Simulation summary

[r²SCAN ΔSCF on r²SCAN+rVV10 geometries] clean GaAs(110) surface, Cl atom (bonded to Ta; one of 5 alike) of intact adsorbed TaCl5, adsorbed at an areal density of 0.74/nm² (remark: its lab check passed, but had no case like this; less sure, as electrons probably drifted into a level that the hole pulls down): E_B(Cl 2p3/2) (adsorbate-free surface E_vac = 0, calibrated to one experimental line) = 204.00 eV
[optB88-vdW on rev-vdW-DF2 geometries] bare TiN(100), ordered monolayer of the sulfonic acid C8H18O3S (R-SO3H → RSO3* + ½ H2, R = octyl), 3.2 molecules per nm², 2 per cell (remark: this kind of calculation missed its lab check; such changes were mostly too negative; noisy by about 0.05 eV): Φ_coated − Φ_uncoated = 0.46 eV